Simulation summary

formula  space group  system  method  cell volume per atom [Å³/atom]
Zr6CdIn  Pm-3  1 + 1 superlattice  PBEsol  21.4
monoclinic Cd2 Hg1 S4 Zn1  Pc  (2,2) superlattice  PBEsol  23.4